Computed values

We ran transition-state theory on rev-vdW-DF2//r²SCAN+rVV10 (no better than guessing on published processes) on the initial uptake of MoCl5 after the inhibitor butyl(dimethylamino)dimethylsilane (100 Pa; a full layer wherever it stays) on bare Mo(110) versus amorphous SiO2 with 4.1 OH per nm² (precursor at 10 Pa) (remark: this method missed its lab check on sticking probabilities; first steps on ideal surfaces, not a film's selectivity; one patch of a glass that a learned potential made; the slab has a lower form; this approach missed its lab check on selectivity; uptake on Mo(110) is rough; uptake on SiO2 is rough) and found that its log10 of the ratio of the uptake rate on Mo(110) to that on SiO$_2$ at 250 °C is 11.2 and its log10 of the ratio of the uptake rate on Mo(110) to that on SiO$_2$ at 400 °C is 9.7.